In₄GaN₅ (P2₁, No. 4), carriers: electrons
functional: HSE06
HSE06 conduction-band effective mass in the light-mass direction: 0.09 m₀
HSE06 electron effective mass along the heaviest direction: 0.10 m₀
assured electron DOS mass m_de calculated with the HSE06 hybrid functional: 0.09 m₀
electron Fermi-surface complexity factor calculated with the HSE06 hybrid functional: 0.9
assured electron complexity factor (HSE06): 0.9
HSE06 minimum direct CB1–CB2 splitting near the CBM: 2.36 eV

Mg₄HgAl₂Te₈ (I4̄m2, No. 119)
functional: r2SCAN+rVV10, without spin-orbit coupling, over all directions
electron effective mass m*: 0.17 m₀

InₓGa₁₋ₓAs (x = 0.9375)/AlAs₁₋ₓSbₓ (x = 0.5) heterojunction, (001) orientation, at the in-plane lattice constant of InAs
functional: HSE06 with spin–orbit coupling
conduction-band offset (AlAs₀.₅Sb₀.₅ minus In₀.₉₃₇₅Ga₀.₀₆₂₅As): 1.08 eV
valence-band offset (In₀.₉₃₇₅Ga₀.₀₆₂₅As minus AlAs₀.₅Sb₀.₅): -0.000183 eV
calculated band gap E_g of In₀.₉₃₇₅Ga₀.₀₆₂₅As: 0.277 eV
calculated band gap E_g of AlAs₀.₅Sb₀.₅: 1.35 eV

WSe₂(0001) [P6₃/mmc]/BaPdS₂(110) [Cmcm] junction, coincidence cell 2
functional: r2SCAN+rVV10
interfacial work of separation: 0.372 J m⁻²
shortest interatomic distance across the interface: 3.42 Å
dipole-induced potential shift at the interface: 0.485 eV

Pt(111) [Fm3̄m]/LiNbO₂(0001) [P6₃/mmc] junction
functional: r2SCAN+rVV10
shortest interatomic distance across the interface: 2.73 Å
dipole-induced potential shift at the interface: 4.04 eV

ZnSe(110) with a Ti overlayer
functional: r2SCAN
interfacial energy: -0.323 J m⁻²

MnSb(101̄1) [P6₃/mmc]/MgTe(101̄0) [P6₃mc] junction
functional: r2SCAN+rVV10
remark: this method failed a lab check: work of separation
interfacial work of separation: 0.768 J m⁻²

BiMgZnInO₆ (R3, No. 146)
functional: an optimally tuned hybrid (PBE-based)
tuned percentage of short-range HF exchange: 22.5 %
mean-square spread of the Wannier orbital chosen for optimal tuning: 1.03 Å²

Sb₂S₃(100) [Pnma]/LaSF(001) [P4/nmm] junction
functional: r2SCAN+rVV10
interfacial work of separation: 0.257 J m⁻²
shortest interatomic distance across the interface: 3.00 Å
dipole-induced potential shift at the interface: -0.448 eV

BaF₂(111) [Fm3̄m]/NaF(100) [Fm3̄m] junction
functional: r2SCAN+rVV10
interfacial work of separation: 0.333 J m⁻²
shortest interatomic distance across the interface: 2.33 Å
dipole-induced potential shift at the interface: -0.0107 eV

In0.625Ga0.375As/In0.4375Al0.3125Ga0.25As on InP(001)
functional: HSE06 with spin–orbit coupling
conduction-band offset (In₀.₄₃₇₅Al₀.₃₁₂₅Ga₀.₂₅As minus In₀.₆₂₅Ga₀.₃₇₅As): 0.386 eV
valence-band offset (In₀.₆₂₅Ga₀.₃₇₅As minus In₀.₄₃₇₅Al₀.₃₁₂₅Ga₀.₂₅As): 0.172 eV
calculated band gap E_g of In₀.₆₂₅Ga₀.₃₇₅As: 0.536 eV
calculated band gap E_g of In₀.₄₃₇₅Al₀.₃₁₂₅Ga₀.₂₅As: 1.09 eV

CsF(100) [Fm3̄m]/RbSmS₂(0001) [R3̄m] junction
functional: r2SCAN+rVV10
interfacial work of separation: 0.349 J m⁻²
shortest interatomic distance across the interface: 2.56 Å
dipole-induced potential shift at the interface: 1.50 eV

ScS(100) [Fm3̄m]/ZnS(100) [F4̄3m] junction, coincidence cell 2
functional: r2SCAN+rVV10
remark: this method failed a lab check: work of separation
interfacial work of separation: 1.19 J m⁻²

TaNiAl (Cmcm, No. 63)
functional: r2SCAN
density: 10.66 g/cm3
decomposition energy (negative if stable): -1 meV per atom
E_coh per atom: 5.89 eV/atom
total density of states (TDOS) at E_F: 0.48 per eV per atom

Re(0001)–SrHfO₃(001) (orthorhombic perovskite structure) interface
functional: r2SCAN+rVV10
interfacial separation: 1.62 Å

Al₀.₀₆₂₅Ga₀.₉₃₇₅As₀.₅₆₂₅Sb₀.₄₃₇₅/InₓGa₁₋ₓAs (x = 0.5) heterojunction, (001) orientation, at the in-plane lattice constant of InP
functional: HSE06 with spin–orbit coupling
conduction-band offset (In₀.₅Ga₀.₅As minus Al₀.₀₆₂₅Ga₀.₉₃₇₅As₀.₅₆₂₅Sb₀.₄₃₇₅): -0.440 eV
valence-band offset (Al₀.₀₆₂₅Ga₀.₉₃₇₅As₀.₅₆₂₅Sb₀.₄₃₇₅ minus In₀.₅Ga₀.₅As): 0.328 eV
calculated band gap E_g of Al₀.₀₆₂₅Ga₀.₉₃₇₅As₀.₅₆₂₅Sb₀.₄₃₇₅: 0.764 eV
calculated band gap E_g of In₀.₅Ga₀.₅As: 0.652 eV

AlInAs₂(100) [P4̄m2] [zincblende (110)] covered by BaTiO₃(100) [Amm2]
functional: r2SCAN+rVV10 with HSE06 band edges
valence-band offset (BaTiO₃ minus AlInAs₂): -2.93 eV
conduction-band offset (BaTiO₃ minus AlInAs₂): -0.817 eV

MgS0.0625Te0.9375/Zn0.25Mg0.75Te on CdTe(001)
functional: HSE06 with spin–orbit coupling
conduction-band offset (Zn₀.₂₅Mg₀.₇₅Te minus MgS₀.₀₆₂₅Te₀.₉₃₇₅): -0.102 eV
valence-band offset (MgS₀.₀₆₂₅Te₀.₉₃₇₅ minus Zn₀.₂₅Mg₀.₇₅Te): -0.240 eV
calculated band gap E_g of MgS₀.₀₆₂₅Te₀.₉₃₇₅: 2.81 eV
calculated band gap E_g of Zn₀.₂₅Mg₀.₇₅Te: 2.47 eV

Re(0001) on Pb-ended PbTiO3(100) (tetragonal perovskite structure)
functional: r2SCAN+rVV10
interfacial separation: 2.43 Å

Ti₃Al(0001) [P6₃/mmc] contact to BN(0001) [P6₃/mmc]
functional: r2SCAN+rVV10 with HSE06 band edges
remark: this method failed a lab check: a barrier's change between two metals on one substrate
electron injection barrier: 2.21 eV
hole injection barrier: 3.31 eV

BaNbO₃(100) [Pm3̄m]/ScF₃(100) [Pm3̄m] junction
functional: r2SCAN+rVV10
shortest interatomic distance across the interface: 2.69 Å
dipole-induced potential shift at the interface: -1.74 eV

Ru(0001) on TaN(10−10) (tungsten carbide structure)
functional: r2SCAN+rVV10
interfacial work of separation: 2.80 J m⁻²
work of adhesion (capped at twice the metal surface energy): 2.80 J m⁻²
contact angle (CA): 97.9 °
interfacial separation: 1.97 Å

CuI(110) [F4̄3m] covered by CuAlTe₂(110) [I4̄2d]
functional: r2SCAN+rVV10 with HSE06 band edges
valence-band offset (CuAlTe₂ minus CuI): 0.439 eV
conduction-band offset (CuAlTe₂ minus CuI): -0.00546 eV

P42/mnm RuO2(101) on Pbcn AlTaO4(001), fit 2
functional: r2SCAN+rVV10
shortest interatomic distance across the interface: 1.91 Å
dipole-induced potential shift at the interface: -1.28 eV

Pmc21 AlGaN2(100) [wurtzite (11-20)] on C2/c BiO2(100)
functional: r2SCAN+rVV10
interfacial work of separation: 1.43 J m⁻²
shortest interatomic distance across the interface: 1.86 Å
dipole-induced potential shift at the interface: 1.48 eV

Cu(111) [Fm3̄m]/PtCoO₂(011̄2) [R3̄m] junction, coincidence cell 3
functional: r2SCAN+rVV10
interfacial work of separation: 2.32 J m⁻²
shortest interatomic distance across the interface: 1.99 Å
Φ(Cu) − Φ(PtCoO₂): -0.209 eV

Pr₂O₃(0001) [P3̄m1] covered by Pr₂O₂Se(0001) [P3̄m1]
functional: r2SCAN+rVV10 with HSE06 band edges
remark: 4f levels left out
valence-band offset (Pr₂O₂Se minus Pr₂O₃): 1.73 eV
conduction-band offset (Pr₂O₂Se minus Pr₂O₃): -0.467 eV

I4/m Nb5Se4(100) on Pmc21 AlGaN2(010) [wurtzite (10-10)]
functional: r2SCAN+rVV10
remark: this method failed a lab check: work of separation
interfacial work of separation: 0.475 J m⁻²

Zr₃P (Pnma, No. 62), (110) face
functional: PBEsol
E_surf: 1.93 J m⁻²

Lu₂O₃(110) [Ia3̄] covered by GaSb(110) [F4̄3m]
functional: r2SCAN+rVV10 with HSE06 band edges
valence-band offset (GaSb minus Lu₂O₃): 2.70 eV
conduction-band offset (GaSb minus Lu₂O₃): -2.41 eV

Zr₂WRe₃ (P6₃/mmc, No. 194)
functional: r2SCAN
net magnetic moment μ: 0.00 μB/atom

Ag(100) [Fm3̄m]/SrZrO₃(010) [Pnma] junction
functional: r2SCAN+rVV10
remark: this method failed a lab check: work of separation
interfacial work of separation: 1.08 J m⁻²